Simulation summary

Task: estimate the r²SCAN result for Se_S[0] in a sheet of GeSSe (48-atom supercell, referenced to the pure elements) (remark: doubtful: it includes the strain energy of another functional's geometry).
Answer: E_form 0.09 eV